At the hybrid DFT (HSE06) level, tetragonal SrCaNb₂N₂O₄ in I4mm (remark: doubtful: the cell and its end members may not have kept one structure) shows an energy of mixing from SrNbNO2 and CaNbNO2 in the P4mm structure of 1.407 meV/atom.